Computed values

compound	case	method	remark	result
amorphous InGaZnO4 of low density (5.24 g/cm³)	Ga atom (bonded to 4 O at 1.80 to 1.88 Å), defect-free, quenched sample 8	LAK on r2SCAN geometries	such values missed their lab check; a learned potential made the glass; the sign means little, as η is near 1	⁷¹Ga quadrupolar coupling constant C_Q 16.6 MHz
Ar + Cr system (two neutral atoms in free space)	pair energy minus the sum of the isolated-atom energies, lowest state found	scalar-relativistic LDA	not checked against measurements	interaction potential at an internuclear distance of 1.1 Å 48.61 eV; interaction potential at an internuclear distance of 1.2 Å 32.47 eV; interaction potential at an internuclear distance of 1.3 Å 21.74 eV; interaction potential at an internuclear distance of 1.4 Å 14.48 eV; interaction potential at an internuclear distance of 1.5 Å 9.574 eV; interaction potential at an internuclear distance of 1.6 Å 6.315 eV
C2H4* → CH2CH* + H* on Ir(111)	-	r2SCAN+rVV10//rev-vdW-DF2	not checked against measurements	ΔE_rxn (species adsorbed separately) -0.25 eV
H-covered AlN(0001)	reaction GeH4(g) + H* → GeH3* + H2(g) (exchange with a surface group; the molecule's H atom bonds to the surface group's H atom, and the rest of the molecule stays on the surface) at a surface Al atom, H on three top atoms in four, 1.00 nm² cell	r2SCAN+rVV10	-	ΔE_ZPE of the intrinsic activation barrier (adsorbed state → TS) -0.05 eV; zero-point energy correction to the transition-state energy relative to the separated reactants -0.02 eV; ΔZPE_ads before reaction 0.03 eV; difference in zero-point energy between the separated products and the separated reactants (products minus reactants) -0.09 eV